Simulation summary

Task: estimate the r2SCAN+rVV10 result for a freestanding ZrO$_2$ membrane with (010) faces and 6 cation layers, derived from the polar oIII polymorph (Pca2_1) (polar axis c, 2×1 cell, bare, doped with 2 N for O and 1 O vacancy per 54 Å² cell, dopants in the second cation layer) (remark: this method missed its lab check; the doped film is only metastable; includes a rearrangement of a face with the dopants in the middle).
Answer: segregation energy from the film's middle (negative if favorable) -0.107 eV per N

Q: What does r2SCAN+rVV10 give for the 6-cation-layer rutile (P42/mnm) GeO$_2$(110) slab in vacuum (2×1 cell, bare, doped with 2 N for O and 1 O vacancy per 36 Å² cell, dopants in the outermost cation layer) (remark: this method missed its lab check)?
A: The segregation energy from the film's middle (negative if favorable) is -0.987 eV per N.